{"formula": "ScMnPt2", "sg": "#123", "case": "-3.6% equibiaxial strain in (001)", "xc": "WC", "average volume per atom [Å³ per atom]": 14.9}
{"formula": "HfSn7B4N4", "sg": "#8", "xc": "PET-OMat-S (machine-learned potential)", "average volume per atom [Å³ per atom]": 17.2}
{"formula": "CoNiW2P4", "sg": "P-3m1", "case": "at 4.5 GPa", "xc": "PBEsol", "average volume per atom [Å³ per atom]": 12.8}
{"formula": "LaIn2BiSe4", "sg": "#10", "xc": "LAK", "average volume per atom [Å³ per atom]": 33.1}
{"formula": "ScRhCoSi2", "sg": "C2", "case": "+0.5% uniaxial strain along [100]", "xc": "PET-OMat-S (machine-learned potential)", "average volume per atom [Å³ per atom]": 14.7}
{"formula": "CrMn2Pt", "sg": "#225", "xc": "MS-B86bl", "remark": "doubtful", "average volume per atom [Å³ per atom]": 14.4}
{"formula": "LaAgAuGa2", "sg": "P4/nmm", "xc": "rVV10", "average volume per atom [Å³ per atom]": 22.0}
{"formula": "FeNi8Cu2", "sg": "#12", "xc": "EAM (force field)", "average volume per atom [Å³ per atom]": 11.1}